Computed values

formula & system & functional & remark & minimum He ion energy to give the threshold recoil [eV] & minimum Ne ion energy to give the threshold recoil [eV] & minimum Ar ion energy to give the threshold recoil [eV] & minimum Kr ion energy to give the threshold recoil [eV] & minimum Xe ion energy to give the threshold recoil [eV] & minimum electron energy to give the threshold recoil [keV] \\
\hline
Si(111), with one H on each top Si atom, then modified (H replaced by Cl: 0.9 per nm²) & recoil ejection of Cl from the surface, kick along the outward normal to the Cl atom, which has 1 Cl-Si bond to the surface and is outermost, 1.15 nm² cell at 0 K & r²SCAN molecular dynamics & this method missed its lab check on differences between elements' cohesive energies; from the kinematics of one elastic head-on hit from behind, so not a sputtering threshold & 13.1 & 5.15 & 4.78 & 5.70 & 7.11 & 71.9 \\